DFT results

Task: estimate the RPBE result for the (010) surface of Ta2O5 (Pmmn) (19.5 Å film).
Answer: electron affinity 4.68 eV
Experiment gives Ta2O5 (phase not stated) an electron affinity of 3.3 eV.

Task: estimate the optB88-vdW result for monoclinic PtPdSe3S (P21).
Answer: theoretical widest gap near the Fermi level 0.395 eV and theoretical gap between filled and empty levels 0.395 eV

Task: estimate the SevenNet-l3i5 (machine-learned potential) result for TiTaAl4 (Amm2).
Answer: lowest optical phonon at the zone centre (negative if imaginary) 135.3 cm⁻¹

Task: estimate the DFT (r2SCAN) result for Si-site In (In_{Si}) (next to 1 Mo, 3 Nb, 9 Si and 1 Ti) in orthorhombic TiNb2MoSi8 (C222) (substituted fraction x = 1/16).
Answer: substitution energy 1.52 eV